{"compound": "Re", "space_group": "P6₃/mmc, no. 194", "system": "bound vacancy–nitrogen pair, equilibrated vacancies, P_N₂ = 1 bar, provided no compound phase forms", "method": "r²SCAN", "remark": "not checked against measurements", "base-10 logarithm of the solid solubility of nitrogen at 100 °C in atoms per matrix atom": -36.5, "base-10 logarithm of the solid solubility of nitrogen at 400 °C in atoms per matrix atom": -21.9, "base-10 logarithm of the solid solubility of nitrogen at 800 °C in atoms per matrix atom": -15.1}